Task: estimate the r2SCAN result for Sr2ZrTiO6 (space group I4/m) (ε_[110] = -1.5%, uniaxial) (remark: doubtful).
Answer: electron effective mass 0.79 electron masses